First-principles data

When rhombohedral Co3 Nb2 Zn2 (space group R3̄m) is calculated with HSE06, the density of states within about 0.2 eV of the Fermi energy is 0.372 states/eV per atom, the spin polarisation near the Fermi level is 6.78 % and the largest atomic spin magnetic moment is 1.834 Bohr magnetons.
We ran r²SCAN on a (100) slab of tetragonal Fe1 Si1 Y1 (space group P4/nmm) (6.0 Å thick film) and found that its density of states within about 0.2 eV of the Fermi energy is 0.663 states/eV per atom, its spin polarisation near the Fermi level is -1.95 % and its largest atomic spin magnetic moment is 2.430 Bohr magnetons.
We ran HSE12 on the (010) surface of Fe2Pt2PdNi (space group Cm) (5.7 Å film) and found that its density of states within about 0.2 eV of the Fermi energy is 0.184 states/eV per atom, its spin polarisation near the Fermi level is -15.58 % and its largest atomic spin magnetic moment is 3.614 Bohr magnetons.
When the (110) surface of Y4AgIn (space group P4/mmm) (10.0 Å film) is calculated with HISS, the density of states within about 0.2 eV of the Fermi energy is 0.922 states/eV per atom.
We ran WC on a (110) slab of CsCl-type LuCd (15.3 Å thick film) and found that its density of states within about 0.2 eV of the Fermi energy is 0.990 states/eV per atom.
When the (110) surface of TaRuO4 (space group I41md) (4.8 Å film) is calculated with PBEsol, the density of states within about 0.2 eV of the Fermi energy is 0.460 states/eV per atom, the spin polarisation near the Fermi level is 19.66 % and the largest atomic spin magnetic moment is 0.439 Bohr magnetons.
We ran r²SCAN on a (0001) slab of rhombohedral gold (space group R3̄m) (4.8 Å thick film) and found that its density of states within about 0.2 eV of the Fermi energy is 0.282 states/eV per atom.
When a (010) slab of monoclinic Al1 As1 Ga1 Sb1 (space group Cm) (5.3 Å thick film) is calculated with r2SCAN+D3(BJ), the density of states within about 0.2 eV of the Fermi energy is 0.291 states/eV per atom.